Simulation summary

Neutral Va_O in MnB₂GeO₆ (space group R3̄, #148) (40-atom cell) was studied in DFT-PBEsol, where its calculated largest energy gap near the Fermi level equals 1.702 eV and its calculated energy gap between occupied and unoccupied states equals 1.702 eV.
Na₂CdSnCl₆ (space group R3, #146) was studied in DFT (LDA), where its calculated largest energy gap near the Fermi level equals 2.589 eV and its calculated energy gap between occupied and unoccupied states equals 2.589 eV.